First-principles data

formula & case & theory & remark & core-level Ti 2p3/2 binding energy (from the vacuum level of the adsorbate-free surface, calibrated to one measured line) [eV] \\
\hline
hydroxylated anatase TiO2(001) at a terminal OH coverage of 4.7 nm⁻² & surface Ti atom (bonded to 6 O; 1.6 Å below the adsorbate-free surface's top heavy atom) beside intact adsorbed HfCl4, coverage 0.78 per nm² & r2SCAN ΔSCF on r2SCAN+rVV10 geometries & its lab check passed, but had no case like this; the real surface's full reconstruction is left out; its calibration, in a metal, may not carry over; less sure, as electrons probably drifted into a level that the hole pulls down; less sure for a transition metal in a compound & 463.70 \\